The reaction BuCN → C5H8N* + H* (by C-H scission, with the H going to the surface's N; BuCN = pentanenitrile) on bare TiN(100) (1.16 nm² cell) was studied in r²SCAN+rVV10 (remark: not checked against measurements), where its reaction energy (from the separated reactants to the adsorbed products) equals -0.49 eV.